Compound  Space group  Case  Theory  Remark  Result
Sn2PtS5Se  Cm  -  r²SCAN+D3(BJ)  -  mean spacing of the layers 5.794 Å
La2NiY(110)  P4mm  film 9.8 angstroms in thickness  SOGGA  -  work function 2.8 eV
GaAl2As3  P3m1  (11-20) surface, 6.0 Å film  r²SCAN  -  electron affinity 4.9 eV
Pd4Rh(10-11)  R-3m  film 7.1 angstroms in thickness  PBEsol  doubtful: the average over energy may be far from the value at the Fermi level itself, and can even change the other way  density of states within about 0.2 eV of the Fermi level 1.926 states/eV per atom
As7Ga3In5P  Pmm2  Zn_Ga (next to 3 As and 1 P), substitution level 1/6  r²SCAN  -  lattice constant a 4.163 Å; lattice constant b 8.337 Å; lattice constant c 11.92 Å; mean distance from the doped site to its 4 nearest neighbours 2.461 Å; change in volume per atom -0.248 %
CFe3Mg  Pm-3m  -  LDA  -  net magnetic moment 0.8 μB/atom
Au2Si3Y2  P2_1/m  -  HSEsol  -  density of states within about 0.4 eV of the Fermi level 0.229 states/eV per atom
BaCu2Si(100)  Pmmn  film 8.3 angstroms in thickness  PBEsol  -  work function 3.1 eV